First-principles data

## F2 O3 Ti2 in #15
r²SCAN results
Fröhlich polaron coupling constant α_e of conduction-band electrons: 3.63
large electron polaron binding energy: 344.4 meV
Fröhlich coupling constant for holes: 3.45
large hole polaron binding energy: 330.0 meV
average LO phonon energy: 91 meV
high-frequency dielectric constant ε_∞ used in the polaron model: 4.91

## In2 K1 Na9 O8 in #62
r²SCAN results
Fröhlich polaron coupling constant α_e of conduction-band electrons: 2.17
large electron polaron binding energy: 108.2 meV
phonon-renormalised electron mass (Fröhlich polaron): 0.572 m_e
Fröhlich coupling constant for holes: 11.83
average LO phonon energy: 48 meV
high-frequency dielectric constant ε_∞ used in the polaron model: 3.01

## Li2 O4 Zn3 in #217
r²SCAN results
Fröhlich polaron coupling constant α_e of conduction-band electrons: 1.41
large electron polaron binding energy: 90.3 meV
phonon-renormalised electron mass (Fröhlich polaron): 0.424 m_e
Fröhlich coupling constant for holes: 3.26
large hole polaron binding energy: 215.6 meV
effective mass of the large hole polaron: 4.161 m_e